Calculated properties

| Formula | Space group | System | Functional | Remark | Result |
|---|---|---|---|---|---|
| monoclinic HfO2 | P2_1/c | C incorporated on the O sublattice next to W incorporated on the Hf sublattice (C_O–W_Hf) | HSE06 | some electrons of C_O–W_Hf(-4) may be the host's own; C_O–W_Hf can rearrange into a lower defect; some electrons of W_Hf(-3) may be the host's own | E_b for E_F at the CBM (positive = bound) -0.42 eV |
| zinc blende SiGe | - | Sb incorporated on the Si sublattice next to an O interstitial defect (Sb_Si–O_i), long-range-ordered alloy | r²SCAN | - | E_b for Sb_Si^{+1} + O_i^{0} -> (Sb_Si-O_i)^{+1} (positive = bound) -0.06 eV |
| cubic Sc2O3 | - | N incorporated on the O sublattice next to N incorporated on the O sublattice (N_O–N_O) | r²SCAN | - | E_b for N_O^{+1} + N_O^{+2} -> (N_O-N_O)^{+3} (positive = bound) 3.85 eV; E_b for N_O^{0} + N_O^{+2} -> (N_O-N_O)^{+2} (positive = bound) 3.83 eV; E_b for N_O^{0} + N_O^{+1} -> (N_O-N_O)^{+1} (positive = bound) 2.92 eV; E_b for N_O^{-1} + N_O^{-1} -> (N_O-N_O)^{-2} (positive = bound) -0.26 eV |
| h-BN | - | Be incorporated on the B sublattice next to Mg incorporated on the B sublattice (Be_B–Mg_B) | r²SCAN | Be_B–Mg_B(-1) has rearranged away from the named sites | E_b for Be_B^{-1} + Mg_B^{0} -> (Be_B-Mg_B)^{-1} (positive = bound) 0.73 eV |
| ZrHfO4 | Pc | Sc incorporated on the Hf sublattice next to Ta incorporated on the Hf sublattice (Sc_Hf–Ta_Hf), long-range-ordered alloy | HSE06 | - | E_b for Sc_Hf^{0} + Ta_Hf^{+1} -> (Sc_Hf-Ta_Hf)^{+1} (positive = bound) 0.07 eV; E_b for Sc_Hf^{-1} + Ta_Hf^{+1} -> (Sc_Hf-Ta_Hf)^{0} (positive = bound) 0.21 eV; E_b for Sc_Hf^{-1} + Ta_Hf^{0} -> (Sc_Hf-Ta_Hf)^{-1} (positive = bound) 0.04 eV |
| zinc blende CdTe | - | Na incorporated on the Cd sublattice next to P incorporated on the Te sublattice (Na_Cd–P_Te) | HSE06 | the host may rearrange around Na_Cd–P_Te(+2); the host may rearrange around P_Te(+1) | E_b for Na_Cd^{-1} + P_Te^{+1} + 2 h⁺ -> (Na_Cd-P_Te)^{+2} (positive = bound) 0.94 eV |
| monoclinic ZrO2 | - | Ga incorporated on the Zr sublattice next to Si incorporated on the Zr sublattice (Ga_Zr–Si_Zr) | HSE06 | - | E_b for E_F at midgap (positive = bound) 0.71 eV; E_b for neutral pair from neutral constituents (positive = bound) 0.96 eV |
| cubic Y2O3 | Ia-3 | Ge on Y's site next to Ge on Y's site | HSE06 | some electrons of Ge_Y–Ge_Y(-4) may be the host's own; the host may rearrange around Ge_Y–Ge_Y(-4); some electrons of Ge_Y(-3) may be the host's own | E_b for E_F at the CBM (positive = bound) -0.76 eV |
| hexagonal La2O3 | P-3m1 | Hf on La's site next to a vacancy of O | HSE06 | - | E_b for Hf_La^{+1} + V_O^{+2} -> (Hf_La-V_O)^{+3} (positive = bound) 0.61 eV; E_b for Hf_La^{+1} + V_O^{+1} -> (Hf_La-V_O)^{+2} (positive = bound) 0.21 eV; E_b for Hf_La^{+1} + V_O^{0} -> (Hf_La-V_O)^{+1} (positive = bound) 0.16 eV |
| HfSiO4 | I41/amd | Si on Hf's site next to interstitial H | PBE0 | some electrons of Si_Hf–H_i(-3) may be the host's own | E_b for Si_Hf^{-2} + H_i^{-1} -> (Si_Hf-H_i)^{-3} (positive = bound) -0.15 eV |
| α-Al2O3 | - | Mg incorporated on the Al sublattice next to Zr incorporated on the Al sublattice (Mg_Al–Zr_Al) | PBE0 | - | E_b for Mg_Al^{0} + Zr_Al^{+1} -> (Mg_Al-Zr_Al)^{+1} (positive = bound) 0.26 eV; E_b for Mg_Al^{-1} + Zr_Al^{+1} -> (Mg_Al-Zr_Al)^{0} (positive = bound) 0.57 eV; E_b for Mg_Al^{-1} + Zr_Al^{0} -> (Mg_Al-Zr_Al)^{-1} (positive = bound) 0.14 eV; E_b for Mg_Al^{-1} + Zr_Al^{-1} -> (Mg_Al-Zr_Al)^{-2} (positive = bound) -0.41 eV |
| α-quartz SiO2 | P3221 | Mg on Si's site next to interstitial H | HSE06 | - | E_b for Mg_Si^{-1} + H_i^{+1} -> (Mg_Si-H_i)^{0} (positive = bound) 2.41 eV; E_b for Mg_Si^{-2} + H_i^{+1} -> (Mg_Si-H_i)^{-1} (positive = bound) 3.50 eV |